Simulation summary

formula & symmetry & system & functional & remark & result & experiment \\
\hline
V2CN & P4/mmm & biaxially strained by -2.4% in the (110) plane & DFT (r2SCAN) & - & density of states within about 0.2 eV of the Fermi level 0.612 states/eV per atom; mean Fermi velocity 4.900 10⁵ m/s; energy relative to the unstrained cell 26.39 meV/atom; mean in-plane stress, positive in tension -21.09 GPa & - \\
ZrTiSi2 & Pmn21 & +1% biaxial strain in the (001) plane, other dimensions held & RPBE & - & density of states within about 0.2 eV of the Fermi level 0.302 states/eV per atom & - \\
La2RuAlO6 & P4/mmm & at 3 gigapascals & DFT-PBE & - & density of states within about 0.2 eV of the Fermi level 0.297 states/eV per atom; spin polarisation near the Fermi level -20.86 % & - \\
TiIr2NiSi4 & Pm & +2.25% shear strain between [100] and [010] & revTPSS & - & density of states within about 0.2 eV of the Fermi level 0.553 states/eV per atom & - \\
LaB6 & Pm-3m & - & DFT-PBE & - & density of states within about 0.2 eV of the Fermi level 0.131 states/eV per atom & - \\
NbCrN2 & Pmm2 & +1.2% uniaxial strain along [001] & DFT-PBEsol & - & density of states within about 0.2 eV of the Fermi level 0.465 states/eV per atom; mean Fermi velocity 2.628 10⁵ m/s; energy relative to the unstrained cell 2.371 meV/atom; uniaxial stress, positive in tension 6.809 GPa & - \\
NbTa3P4 & Pm & -1.2% axial strain in the [100] direction & DFT (LDA) & - & density of states within about 0.2 eV of the Fermi level 0.375 states/eV per atom & - \\
Hf3Pd & P63/mmc & at 5 GPa & DFT-PBE & - & density of states within about 0.2 eV of the Fermi level 1.053 states/eV per atom & - \\
TaMoCN & Pmm2 & - & PW91 & - & density of states within about 0.2 eV of the Fermi level 0.117 states/eV per atom & - \\
TiNbSi2 & Pmm2 & - & rSCAN & - & density of states within about 0.2 eV of the Fermi level 0.538 states/eV per atom; mean Fermi velocity 4.853 10⁵ m/s & - \\
NbBiCl & R3m & - & PBE+D3(BJ) & doubtful & density of states within about 0.2 eV of the Fermi level 0.504 states/eV per atom & - \\
TiTaAl6 & P4/mmm & - & DFT (LDA) & - & density of states within about 0.2 eV of the Fermi level 0.280 states/eV per atom & - \\
VMoO5 & I4mm & - & DFT-PBEsol & - & density of states within about 0.2 eV of the Fermi level 0.289 states/eV per atom & - \\
NiCu & Cmmm & - & DFT-PBE & doubtful & density of states within about 0.2 eV of the Fermi level 0.864 states/eV per atom & - \\
LiCaGa & P-6m2 & (0001) in-plane biaxial strain of -2.4%, no out-of-plane cell relaxation & DFT-PBEsol & - & density of states within about 0.2 eV of the Fermi level 0.896 states/eV per atom; mean in-plane stress, positive in tension -2.382 GPa & - \\
Ta3Nb2C5 & C2/m & -2.4% biaxial strain in the (001) plane & DFT-PBE & - & density of states within about 0.2 eV of the Fermi level 0.324 states/eV per atom; energy relative to the unstrained cell 29.62 meV/atom; mean in-plane stress, positive in tension -18.15 GPa & - \\
Ag5NiSn2 & Pmm2 & -1% axial strain in the [100] direction & DFT-PBEsol & - & density of states within about 0.2 eV of the Fermi level 0.324 states/eV per atom & - \\
CoGe & F-43m & - & LAK & - & density of states within about 0.2 eV of the Fermi level 0.624 states/eV per atom; mean Fermi velocity 4.898 10⁵ m/s; energy relative to the P213 structure 643.6 meV/atom & - \\
ZrNbC & P2/m & lattice parameters set to TaNbC values & DFT (LDA) & - & density of states within about 0.2 eV of the Fermi level 0.694 states/eV per atom & - \\
FePd & P63/mmc & - & DFT-PBE & - & density of states within about 0.2 eV of the Fermi level 0.847 states/eV per atom; mean Fermi velocity 3.488 10⁵ m/s; spin polarisation near the Fermi level -66.12 %; largest spin moment on one atom 3.002 μB & FePd (CuAuI type, P4/mmm): ordered moment = 2.85 μB (for Fe) \\
Co3Fe & Pm-3m & - & WC & - & density of states within about 0.2 eV of the Fermi level 1.009 states/eV per atom; mean Fermi velocity 3.208 10⁵ m/s; spin polarisation near the Fermi level -65.97 %; largest spin moment on one atom 2.568 μB & - \\
InBSb2 & R3m & - & DFT-PBE & - & density of states within about 0.2 eV of the Fermi level 0.173 states/eV per atom; mean Fermi velocity 4.288 10⁵ m/s & - \\
Nb2CuAl & Pmmm & -0.5% biaxial strain in the (001) plane & BLYP & - & density of states within about 0.2 eV of the Fermi level 0.680 states/eV per atom & - \\
In3N2Sb & Imm2 & - & DFT (r2SCAN) & doubtful & density of states within about 0.2 eV of the Fermi level 0.148 states/eV per atom & - \\